DFT results

hexagonal Ru$_{3}$YB$_{2}$ in P6/mmm, (10$\bar{1}$1) facet; r²SCAN; work function φ 4.09 eV
rhombohedral ZnHgSeS in R3m; Boltzmann equation in r²SCAN; fractional contribution of intermode tunnelling to κ$_{ph}$ at T = 300 K from the phonon Boltzmann equation in r2SCAN 3.91 %; highest-to-lowest directional ratio of lattice thermal conductivity κ$_{l}$ at 300 K obtained by solving the BTE with r2SCAN force constants 2.00; minimum over directions of the lattice thermal conductivity κ$_{l}$ at 300 K from r2SCAN Boltzmann transport 1.21 W/m·K; average phonon linewidth-to-frequency ratio at 300 K from the Boltzmann transport equation with r2SCAN 4.81 %; lattice thermal conductivity (κ$_{xx}$ + κ$_{yy}$ + κ$_{zz}$)/3 at 300 K (r2SCAN, BTE) 2.02 W/m·K
hexagonal AlZnEr in P6$_{3}$/mmc; r²SCAN (remark: 4f moments left out); magnetic moment per atom 0.00 Bohr magnetons per atom
orthorhombic K$_{2}$S$_{5}$ in P2$_{1}$2$_{1}$2$_{1}$; r²SCAN+rVV10; magnetic moment per atom 0.00 Bohr magnetons per atom